Simulation summary

CuZnMo2O8 [P1] by r²SCAN -> formation energy -1.80 eV per atom
RbCeTeCl2 [Cmcm, No. 63] by r²SCAN+rVV10 -> formation energy -2.20 eV per atom
TaFe4Ni15 [P4/mmm] by r²SCAN -> formation energy -0.16 eV per atom
LiLa2Pt4Si3 [P-4m2, No. 115] by r²SCAN -> formation energy -1.15 eV per atom
TiRh4Zn3 [I4/mmm] by r²SCAN -> formation energy -0.67 eV per atom
ScZr2Cu2 [P4/mbm, No. 127] by r²SCAN -> formation energy -0.11 eV per atom
NaCuAlF6 [C2/c, No. 15] by r²SCAN+U -> formation energy -3.03 eV per atom
TaCo6Zn5 [Cmmm, No. 65] by r²SCAN -> formation energy -0.01 eV per atom
KBaPb4 [F-43m] by r²SCAN -> formation energy -0.44 eV per atom
LiSnSbCl6 [P312, No. 149] by r²SCAN+rVV10 -> formation energy -1.31 eV per atom
LiGd4AuO8 [Cmmm] by r²SCAN -> formation energy -2.95 eV per atom
HfPdAu [Cmmm, No. 65] by r²SCAN -> formation energy -0.78 eV per atom
Tb3Os4Ge13 [Pm-3n, No. 223] by r²SCAN -> formation energy -0.34 eV per atom
RbK2PbF8 [P2/m, No. 10] by r²SCAN -> formation energy -2.45 eV per atom
Sc4CoRh2Zn [R-3m, No. 166] by r²SCAN -> formation energy -0.68 eV per atom
ordered TlMg0.5Cd0.5Br3 [R-3, No. 148] by r²SCAN+rVV10 -> formation energy -1.18 eV per atom